DFT results

K2HgSiTe4 (space group No. 121), uniaxial ε_[001] = +1.5%, ε_⊥ = 0
functional: PBE0
calculated smallest direct gap: 2.377 eV
energy relative to the unstrained cell: 0.968 meV/atom
uniaxial stress, positive in tension: 0.792 GPa